Computed values

SnCuO2, sheet, +0.8% uniaxial strain along a shortest lattice vector
functional: DFT-PBE
remark: doubtful
vacuum work function: 5.1 eV

Cu3 In2 O6 Sc1 (C2/m), (001) biaxial strain, ε = +1.6%
functional: DFT-PBEsol
remark: doubtful
hole effective mass (harmonic mean over directions): 2.558 m_e